Simulation summary

When Ra₂HgP₂ (Ibam) is calculated with r2SCAN+rVV10, the ρ is 7.24 g/cm³, the energy relative to the most stable decomposition products is 73 meV/atom and the cohesive energy (E_coh) is 3.06 eV atom⁻¹.
We ran DFT (r2SCAN) on LuRh₂Sb (Fm3̄m) and found that its ρ is 11.94 g/cm³, its cohesive energy (E_coh) is 5.22 eV atom⁻¹ and its total density of states (TDOS) at E_F is 0.88 per eV per atom.